First-principles data

K2SrCd2O4 in C2/m, monoclinic, (010) surface plane, 7.4 Å thick film
functional: DFT (r2SCAN)
surface energy γ: 0.68 J m-2